| compound | theory | remark | minimum energy thermochemically required for the reaction at 0 K [eV] |
|---|---|---|---|
| gas-phase dissociative ionization e⁻ + ZrMe(OMe) → Zr(OMe) + CH3⁺ + 2 e⁻ | r²SCAN-D4//ωB97X-D3(BJ) | not checked against measurements; a ground state's spin is unsure | 13.01 |